Simulation summary

At the DFT-PBEsol level, Pca2₁ ZrO₂ with 6.25% Ca on cation sites, compensated by vacancies on 3.12% of O sites ((001) layer strained biaxially by +2%, random alloy modelled by a single Zr₃₀Ca₂O₆₂ SQS, no domain walls, long axis as 1 and polarization direction as 3, fluorite taken as the nonpolar reference) (remark: not checked against measurements; the polar phase is strongly distorted) shows a stiffness tensor element c11 of 251 GPa, a stiffness tensor element c22 of 335 GPa, a stiffness tensor element c33 of 352 GPa, a stiffness tensor element c23 of 107 GPa, a stiffness tensor element c13 of 89 GPa and a stiffness tensor element c12 of 79 GPa.